DFT results

Crystal	Space group	expt.	Method	Remark	Formation enthalpy [eV atom⁻¹]
rhombohedral BiSbSe2Te	R3m	-	revPBE+D3	-	-0.25
hexagonal Na2GeSnO4	P-6m2	-	MACE-MPA-0 (machine-learned potential)	-	-1.42
rhombohedral cadmium germanium phosphide	R3m	CdGeP2 (I-42d): formation enthalpy = -97.2 kJ/mol	PBE+D3(BJ)	-	0.07
trigonal PbGe11	P3m1	-	AM05	doubtful: it includes the strain energy of another functional's geometry	0.10
SrSnS3	Pnma	-	DFT-PBE	-	-1.01
YSc3GaN5	R3m	-	DFT (r2SCAN)	-	-1.68
polar orthorhombic zirconia	-	ZrO2 (baddeleyite, P21/c): formation enthalpy = -258.2 kcal/mol	DFT-PBE	-	-3.41
monoclinic ReMo2TaS8	P2/m	-	DFT (LDA)	doubtful: it includes the strain energy of another functional's geometry	-0.81
ilmenite FeTiO3	R-3	formation enthalpy = -1233.3 kJ/mol, or -2.5564 eV/atom (ilmenite, 298 K)	LAK	doubtful: it includes the strain energy of another functional's geometry	-2.64
tetragonal Ti2ZrPb3O9	P4/mmm	-	DFT (r2SCAN)	-	-2.55
rhombohedral Sb2STe2	R3m	-	PBE+D3(BJ)	-	-0.17
monoclinic PtNbTe4	C2/m	-	PET-MAD-S 1.6 (machine-learned potential)	doubtful: it includes the strain energy of another functional's geometry	-0.35